First-principles data

amorphous InGaZnO4 (cooled at 270 K/ps), 24 In atoms, defect-free, quenched sample 5 by r2SCAN with semicore states (remark: such values missed their lab check, which had only other elements; a learned potential made the glass) => mean abs(C_Q) of In-115 over all sites 237 MHz, ¹¹⁵In QCC C_Q (mean magnitude over the 14 atoms with an oxygen coordination number of 5) 261 MHz, ¹¹⁵In QCC C_Q (mean magnitude over the 9 atoms with an oxygen coordination number of 6) 191 MHz